With r²SCAN+rVV10, we obtain for a top Sr atom (originally bonded to 7 F) carrying 1 NMe2 (the surface has 1 F fewer) on (111)-oriented SrF2 surface (1.29 nm² slab cell) a q_Bader(Sr) of 1.69 e, a total Bader charge on the ligands of -0.81 e, a displacement of the Sr atom toward the vacuum of 0.04 Å, a minimum bond length of the Sr atom to the surface of 2.48 Å and a number of unbroken bonds between the Sr atom and the surface of 6.

With r²SCAN, we obtain for the Sr(Al) defect in ordered Ga0.75Al0.25P (No. 215) (ordered alloy) (remark: this charge state isn't settled) a QTAIM charge of the Sr atom with the defect in the +1 charge state of 1.44 e.